Computed values

gaseous ZnCpEt, name: (cyclopentadienyl)(ethyl)zinc
functional: G0W0@ωB97X-D3(BJ)//ωB97X-D3(BJ)
remark: not checked against measurements
binding energy of occupied level 8 (counted from the highest, with levels of like energy grouped): 14.7 eV
binding energy of occupied level 9 (counted from the highest, with levels of like energy grouped): 16.0 eV
binding energy of occupied level 10 (counted from the highest, with levels of like energy grouped): 16.3 eV
binding energy of occupied level 11 (counted from the highest, with levels of like energy grouped): 17.7 eV
binding energy of occupied level 12 (counted from the highest, with levels of like energy grouped): 18.0 eV
binding energy of occupied level 13 (counted from the highest, with levels of like energy grouped): 19.7 eV

gaseous InMe2(OtBu), name: (tert-butoxo)dimethylindium
functional: G0W0@ωB97X-D3(BJ)//ωB97X-D3(BJ)
remark: not checked against measurements
binding energy of occupied level 8 (counted from the highest, with levels of like energy grouped): 14.1 eV
binding energy of occupied level 9 (counted from the highest, with levels of like energy grouped): 15.1 eV
binding energy of occupied level 10 (counted from the highest, with levels of like energy grouped): 15.4 eV
binding energy of occupied level 11 (counted from the highest, with levels of like energy grouped): 17.8 eV
binding energy of occupied level 12 (counted from the highest, with levels of like energy grouped): 21.7 eV
binding energy of occupied level 13 (counted from the highest, with levels of like energy grouped): 22.1 eV

gaseous In(OH)(Me-amd)2, name: bis(N,N'-dimethylacetamidinato)(hydroxo)indium
functional: G0W0@ωB97X-D3(BJ)//ωB97X-D3(BJ)
remark: not checked against measurements
binding energy of occupied level 8 (counted from the highest, with levels of like energy grouped): 13.5 eV
binding energy of occupied level 9 (counted from the highest, with levels of like energy grouped): 14.0 eV
binding energy of occupied level 10 (counted from the highest, with levels of like energy grouped): 14.1 eV
binding energy of occupied level 11 (counted from the highest, with levels of like energy grouped): 14.3 eV
binding energy of occupied level 12 (counted from the highest, with levels of like energy grouped): 14.7 eV
binding energy of occupied level 13 (counted from the highest, with levels of like energy grouped): 15.5 eV

gaseous AlH2(NiPr2), name: (diisopropylamido)dihydridoaluminium
functional: G0W0@ωB97X-D3(BJ)//ωB97X-D3(BJ)
remark: not checked against measurements
binding energy of occupied level 8 (counted from the highest, with levels of like energy grouped): 14.0 eV
binding energy of occupied level 9 (counted from the highest, with levels of like energy grouped): 14.2 eV
binding energy of occupied level 10 (counted from the highest, with levels of like energy grouped): 14.6 eV
binding energy of occupied level 11 (counted from the highest, with levels of like energy grouped): 14.9 eV
binding energy of occupied level 12 (counted from the highest, with levels of like energy grouped): 15.7 eV
binding energy of occupied level 13 (counted from the highest, with levels of like energy grouped): 16.6 eV

gaseous ZnCl2(NH3), name: amminedichlorozinc
functional: G0W0@ωB97X-D3(BJ)//ωB97X-D3(BJ)
remark: not checked against measurements
binding energy of occupied level 8 (counted from the highest, with levels of like energy grouped): 17.7 eV
binding energy of occupied level 9 (counted from the highest, with levels of like energy grouped): 19.0 eV
binding energy of occupied level 10 (counted from the highest, with levels of like energy grouped): 23.7 eV
binding energy of occupied level 11 (counted from the highest, with levels of like energy grouped): 24.0 eV
binding energy of occupied level 12 (counted from the highest, with levels of like energy grouped): 30.1 eV

gaseous [InH3]2, name: indium trihydride dimer
functional: G0W0@ωB97X-D3(BJ)//ωB97X-D3(BJ)
remark: not checked against measurements
binding energy of occupied level 8 (counted from the highest, with levels of like energy grouped): 24.9 eV